Calculated properties

Compound, Space group, Case, Method, Result
GeTe, P4/m, "(110) surface, 13.8 Å film", r2SCAN meta-GGA, mean nearest-neighbour distance 2.697 Å; height difference between the highest and lowest nuclei in the film 11.45 Å; smallest interatomic separation 2.650 Å
Ta3WMn2, -, "(101) film, about 12 Å thick ({310} on the underlying cubic axes), with Co for the outermost Mn", DFT (PBEsol), mean nearest-neighbour distance 2.583 Å; thickness between the outermost atoms 10.47 Å; distance from a substituent to the closest unsubstituted atom of the slab 2.464 Å
Au₃Cu₂, -, "(001) slab, approximately 13 Å in thickness, {111}-oriented in the parent tetragonal frame, zinc in place of the outermost gold", DFT (PBEsol), mean nearest-neighbour distance 2.520 Å; thickness between the outermost atoms 11.28 Å; distance from a substituent to the closest unsubstituted atom of the slab 2.429 Å
Ga2AlAs3, Cc, "(010) surface, 6.9 Å film", HSE06 hybrid DFT, mean nearest-neighbour distance 2.407 Å; height difference between the highest and lowest nuclei in the film 5.178 Å; smallest interatomic separation 2.365 Å
NiAgCu5, R3m, "(11-20) surface, 6.5 Å film", r2SCAN meta-GGA, mean nearest-neighbour distance 2.447 Å; height difference between the highest and lowest nuclei in the film 5.886 Å; smallest interatomic separation 2.325 Å
MgZn₂F₆(10-10) surface, P-31m, 4.4 Å thick, HSE06 hybrid DFT, mean nearest-neighbour distance 1.893 Å; height difference between the highest and lowest nuclei in the film 3.050 Å; smallest interatomic separation 1.869 Å
LaBiO₂Te(100) surface, I4mm, 4.0 Å thick, HSE06 hybrid DFT, mean nearest-neighbour distance 2.335 Å; height difference between the highest and lowest nuclei in the film 4.121 Å; smallest interatomic separation 2.102 Å
LaCoO3, Pnma, "(100) surface, 10.6 Å film", r2SCAN meta-GGA, mean nearest-neighbour distance 1.986 Å; height difference between the highest and lowest nuclei in the film 10.32 Å; smallest interatomic separation 1.837 Å
V3Ir, Fm-3m, "(110) surface, 10.5 Å film", r2SCAN meta-GGA, mean nearest-neighbour distance 2.538 Å; height difference between the highest and lowest nuclei in the film 8.380 Å; smallest interatomic separation 2.491 Å
1T-NbTe₂, -, "2D sheet, thickness of 2 layers", r2SCAN+D3(BJ), mean nearest-neighbour distance 2.795 Å; thickness between the outermost atoms 10.51 Å; average layer-to-layer distance 6.857 Å
SrCd₂(110) surface, Imma, 6.4 Å thick, r2SCAN meta-GGA, mean nearest-neighbour distance 3.048 Å; height difference between the highest and lowest nuclei in the film 5.378 Å; smallest interatomic separation 2.899 Å
VCo₂Si₃(11-20) surface, R3m, 7.5 Å thick, r2SCAN meta-GGA, mean nearest-neighbour distance 2.248 Å; height difference between the highest and lowest nuclei in the film 5.640 Å; smallest interatomic separation 2.214 Å
Ga4N3P, R3m, "(11-20) surface, 5.0 Å film", r2SCAN meta-GGA, mean nearest-neighbour distance 1.941 Å; height difference between the highest and lowest nuclei in the film 4.452 Å; smallest interatomic separation 1.850 Å
Ta₃W₂Mo(010) surface, Cmmm, 13.6 Å thick, r2SCAN meta-GGA, mean nearest-neighbour distance 2.752 Å; height difference between the highest and lowest nuclei in the film 11.32 Å; smallest interatomic separation 2.725 Å
trirutile Cr₂TeO₆(001) surface, -, 4.6 Å thick, HSE06 hybrid DFT, mean nearest-neighbour distance 1.888 Å; height difference between the highest and lowest nuclei in the film 2.842 Å; smallest interatomic separation 1.849 Å
MgNiSn₂(100) surface, Cmmm, 9.2 Å thick, r2SCAN meta-GGA, mean nearest-neighbour distance 2.612 Å; height difference between the highest and lowest nuclei in the film 7.021 Å; smallest interatomic separation 2.590 Å